Simulation summary

amorphous HfO2 with 6.7 OH per nm², full inhibitor layer of CF3C2H4SH (bound by CF3C2H4SH + OH* → C3H4SF3* + H2O), 1.19 nm² cell, 3.3 molecules per nm²; r²SCAN+rVV10 (remark: one patch of a glass that a learned potential made); HOMO level of the slab relative to vacuum: -6.46 eV; slab CBM position on the absolute (vacuum) energy scale: -2.59 eV
pristine (100) surface of TiN, reaction C4H10N* → C4H8 + NH2* at a full inhibitor layer of butylamine (bound by BuNH2 → C4H10N* + ½ H2; 5.6 per nm²), lateral cell area: 1.78 nm²; optB88-vdW//r²SCAN+rVV10 (remark: r2SCAN+rVV10 missed its lab check on layers' densities and losses); activation energy: 2.46 eV; reaction energy to the adsorbed products: 0.71 eV; reaction energy with products at infinite separation: 1.29 eV; ΔE_des (gaseous product): 0.58 eV
amorphous SiO2 with 4.1 OH/nm², reaction O-H* + RuCpEt(CO)2 → O-Ru(C5H5)(CO)2* + C2H6 (RuCpEt(CO)2 = dicarbonyl(cyclopentadienyl)(ethyl)ruthenium) at a full inhibitor layer of acetic acid (bound by AcOH + OH* → C2H3O2* + H2O; 3.4 per nm²), 1.45 nm² supercell, gas pressure 10 Pa; transition-state theory on ωB97M-V//r²SCAN+rVV10 (remark: not checked against measurements; a higher saddle may lie on the way; a spectator ligand has slipped on or left its metal; an unconfirmed saddle; one patch of a glass that a learned potential made; the slab has a lower form; with estimated vibrations); log10 of the rate constant from the adsorbed state in s⁻¹ at 250 °C: -19.4
clean W(110) surface, reaction [C4H9S]* + TaCl5 → Cl* + [C4H9S]TaCl4 at a full inhibitor layer of butanethiol (bound by BuSH → C4H9S* + ½ H2; 6.1 per nm²), 1.48 nm² supercell, gas pressure 10 Pa; transition-state theory on optB88-vdW//r²SCAN+rVV10 (remark: not checked against measurements; from a constrained structure, not a true saddle; with estimated vibrations); k_B T² d ln k/dT for the reaction from the adsorbed state at 400 °C: 3.96 eV; log10 of the rate constant from the adsorbed state in s⁻¹ at 400 °C: -17.6; log10 of the reaction probability at 400 °C: -29.4
bare Cu(111), reaction C6H5S* + H2 → PhSH + H* at a full inhibitor layer of benzenethiol (bound by PhSH → C6H5S* + ½ H2; 5.4 per nm²), 1.48 nm² cell; r²SCAN+rVV10; QTAIM charge of the reacting S atom at the transition state: -0.31 e
bare Ru(0001), reaction [C8H18O3P]* + HfCl4 → Cl* + [C8H18O3P]HfCl3* at a full inhibitor layer of octylphosphonic acid (bound by OctPO3H2 → PC8H18O3* + ½ H2; 5.7 per nm²), 1.57 nm² cell, gas at 10 Pa; transition-state theory on optB88-vdW//r²SCAN+rVV10 (remark: not checked against measurements; a lower path may exist; from a constrained structure, not a true saddle; the top may be a constrained point on the way into the layer; with estimated vibrations); log10 of the rate constant from the adsorbed state in s⁻¹ at 250 °C: -25.1